Simulation summary

GGA-PBEsol gives a (110)-oriented surface of cubic Li1 Ni2 Si1 [Fm-3m] (3.9 Å film) a WF of 3.89 eV. GGA-PBEsol predicts that tetragonal Al2 Ga1 Mn1 [P42/mnm] has a DOS within ~0.4 eV of EF of 0.386 states/eV per atom, a spin polarization near the Fermi level of 31.02 % and a largest single-site spin moment (m_max) of 0.960 μB.